First-principles data

LAK on r²SCAN geometries predicts that an O atom (bonded to 1 In, 1 Ga and 1 Zn at 1.84 to 2.05 Å) in low-density non-crystalline InGaZnO4 (mass density 5.24 g/cm³) (no defects, quench #6) (remark: such values missed their lab check; a learned potential made the glass) has a quadrupole coupling C_Q of ¹⁷O of 4.11 MHz.